Simulation summary

r2SCAN run on InP (P63mc), wurtzite structure, in tension along [2-1-10], other stresses relaxed finished: distance between the In-P neighbours that the load stretches most (at 27.5% tensile strain) = 2.827 Å, distance between the In-P neighbours that the load stretches most (at 28.1% tensile strain) = 2.822 Å
RPBE//r2SCAN+rVV10 run on initially clean Ge(100)-p(2×2) with buckled dimers after adsorption of 6.3 HCl molecules per nm², removal of one surface atom as GeCl4(g), cell area 1.28 nm² (remark: not checked against measurements; a rebuilt layer, which a real surface needn't reach; an upper bound) finished: removal energy (at the easiest site found, with any ligands taken from the surface) = 2.26 eV
r2SCAN run on SiO2 on a Si(001) substrate, Si dangling bond (backed by three Si, a centre of the Pb family) near the interface, 0.9 Å into the Si from interface 1, total charge 0, reaction: Si-F + H2O → Si-OH + HF (remark: one path at one site in one model; the reactants have a lower arrangement; the products have a lower arrangement; not checked against measurements) finished: reaction energy (final less initial state) = 0.07 eV
HSE06 run on monoclinic hafnium oxide (#14), nearest-neighbor Zr_Hf–Lu_Hf pair, charge +1, spin 1, about C1 symmetry, nucleus: O with 2 Hf at 2.12 to 2.13 Å, 1 Zr at 2.17 Å and 1 O at 2.34 Å, 5.04 Å from the atom with the most spin finished: net p spin on the atom (in its PAW sphere) = 0.391 electrons
r2SCAN with semicore states run on a-In–Ga–Zn–O with cation ratio In:Ga:Zn = 3:2:1, O atom (bonded to 4 In at 2.19 to 2.24 Å), pristine, quenched model 7 (remark: such values missed their lab check; a learned potential made the glass) finished: quadrupole coupling C_Q of ¹⁷O = 2.35 MHz
PW6B95-D3(BJ)//ωB97X-D3(BJ) run on the gas-phase abstraction TiCpCl3 + GeH3 → TiCpCl2 + GeH3Cl (remark: the same calculation in ωB97M-V missed its lab check on transition metals' reaction enthalpies) finished: reaction enthalpy at 298 K = -68.3 kJ/mol
RPBE//rev-vdW-DF2 run on SiH3SiH2SiH2 on Si-terminated CoSi2(111) with 3.6 preadsorbed CO per nm², A = 1.12 nm² (remark: the same calculation in rev-vdW-DF2 missed its lab check on clean surfaces) finished: formation energy (against SiH4(g) and H2(g)) = 0.37 eV
transition-state theory on r2SCAN+rVV10 run on SiOCN (amorphous, 11 at% H, model formula Si40O40N18C10H14), reaction Si-N + CH3OH → Si-OCH3 + H-N of one molecule with one Si-N bond, one site chosen for a low-lying product: 1.75 Å bond, attacked Si with 2 O and 2 N neighbors, leaving N with 3 Si neighbors, angles to the bond 125° and 126° (remark: not checked against measurements; the glass is a bond-switching model; no tunnelling or back reaction) finished: log10 of the prefactor in s⁻¹ (including the zero-point term, 900 °C) = 12.0
binary-encounter-Bethe (BEB) theory on Hartree-Fock orbitals with an ωB97M-V threshold run on gaseous SiFBrI, name: bromofluoroiodosilyl radical (remark: this method missed its lab check) finished: peak total electron-impact ionization cross section = 12.2 Å²
RPBE run on a single Sn adatom on Pd(111) (remark: the same calculation in r2SCAN+rVV10 missed its lab check on metal adatoms; the slab's magnetism may be an artefact) finished: adsorption energy from the free atom (negative if bound) = -4.272 eV
r2SCAN run on a-In–Ga–Zn–O with cation ratio In:Ga:Zn = 1:1:2, O atom (neighbours Ga at 1.85 Å (which has 4 O), Ga at 1.87 Å (4 O), Zn at 1.89 Å (4 O); 3.71 Å from the defect) at an O vacancy (charge 0; the missing O was bonded to 2 Ga and 1 Zn; nearest metals Zn at 1.5 Å, Ga at 1.8 Å, Ga at 2.1 Å, Zn at 3.1 Å and Zn at 3.3 Å) (remark: not checked against measurements; a learned potential made the glass; includes a lasting rearrangement of the glass; with the core hole its sign may differ) finished: initial-state O 1s binding-energy shift (relative to its element's mean in the defect-free film) = -0.10 eV, initial-state O 1s binding-energy shift (relative to the same atom without the defect) = -0.66 eV
harmonic transition-state theory on optB88-vdW//rev-vdW-DF2 run on the reaction cyclo[CH2CH2CH2CHCH]* → cyclo[CH2CH2CHCHCH]* + H* on Pt(111) (remark: the same calculation in rev-vdW-DF2 missed its lab check on barriers) finished: log10 of the forward rate constant in s⁻¹ (200 °C) = 5.3, log10 of the forward rate constant in s⁻¹ (300 °C) = 6.7, log10 of the forward rate constant in s⁻¹ (400 °C) = 7.7, log10 of the backward rate constant in s⁻¹ (300 °C, per site at unit coverages) = 5.1, log10 of the reaction probability per collision from the gas (300 °C) = 0.0
optB86b-vdW run on bilayer of GaSe-type Ga2SSe (S-Ga-Ga-Se from the bottom) on ZrS2 midway between AbC AccA and AbC BaaB stacking, sites labeled bottom to top, uppercase for anions and lowercase for cations, strained to the same lattice parameter (remark: not checked against measurements) finished: electrostatic potential step (vacuum above minus below) = 293.7 mV
HSE06 run on C_Si–H complex near the SiO2/4H-SiC(11-20) interface, 4H-SiC side, 0.9 Å from interface no. 1 (remark: one site in one model) finished: net spin moment (charge state -1) = 0.00 μB
r2SCAN molecular dynamics run on a-SiO2 bearing 4.1 Si–CH3 groups per nm², one impact of a neutral 25 eV Kr atom, perpendicular incidence, aimed 0.1 Å off the highest Si atom, path 1.28 Å from H (1.7 Å above the top) and 1.40 Å from C (0.8 Å above the top), substrate at 0 K (remark: not checked against measurements; one trajectory, not a mean; a learned potential made the glass) finished: exit angle of the reflected Kr (from the normal) = 23 degrees, scattering angle of the reflected Kr (from its incident direction) = 157 degrees
r2SCAN run on HfB2 (P6/mmm), Na migration by the interstitial mechanism finished: Bader charge of Na (in the lowest state) = 0.66 e, magnetic moment of Na (in the lowest state) = 0 μB, relaxation volume (in the lowest state) = 16.9 Å³, shortest Na-B distance (in the lowest state) = 2.04 Å, shortest Na-Hf distance (in the lowest state) = 2.14 Å